With SCAN, we obtain for monoclinic MgAgInTe3 [Cm] an average electron effective mass of 0.11 m₀. With DFT (r2SCAN), we obtain for Mg3V2O8 [Cmce] (+1.5% biaxial strain in the (100) plane) a volume of 11.2 Å³ per atom. With DFT (PBEsol), we obtain for tetragonal Ba2AgCuTe2F2 [P-4m2] a calculated Eg of 1.30 eV. With PBEsol+DMFT, we obtain for hexagonal BaRh3Al2 [P6/mmm] (on the lattice of BaRh3Sn2) a highest long-lived on-site d-electron moment in the paramagnetic (PM) phase of 0.066 Bohr magnetons, a largest instantaneous d-shell moment m_inst of 1.124 Bohr magnetons and a m*/m_band of 1.141. Calculations on orthorhombic LiBaSrCuO4 [Pmmm] with DFT (PBEsol) yield a bulk modulus of 95 GPa. With DFT (r2SCAN), we obtain for monoclinic Ba2SnGeO6 [P21] an average ε∞ of 3.263 and a mean long-wavelength refractive index of 1.806. Calculations on Gd3RhZn2 [P4/mmm] with DFT (PBEsol) yield a stiffness matrix element C13 of 58.44 GPa, a stiffness matrix element C33 of 93.46 GPa, a stiffness matrix element C44 of 31.76 GPa, a maximum local spin moment of 7.197 Bohr magnetons, a νH of 0.320 and a longitudinal wave velocity of the polycrystalline aggregate of 3.551 km s⁻¹. Calculations on tetragonal CaAu2GaAl [I-4m2] with PET-OMAD-S (machine-learned potential) yield a bulk modulus of 78 GPa. Calculations on rhombohedral GaAl2B2Sb5 [R3m] (-1% uniaxial strain along [0001]) with AM05 yield a volume of 24.4 Å³ per atom. With DFT (LDA), we obtain for orthorhombic GaAlAsSb [Pmc21] (remark: without LO-TO splitting) a highest phonon wavenumber at q = 0 (without LO–TO splitting) of 357 cm^-1. With hybrid DFT (HSE06), we obtain for rhombohedral LuZn3InO6 [R3m] a calculated lowest direct band-gap energy E_dir of 2.732 eV. With GFN1-xTB (tight binding), we obtain for monoclinic GaAl3As3Sb [Cm] (-1% biaxial strain in the (100) plane) a volume of 22.9 Å³ per atom.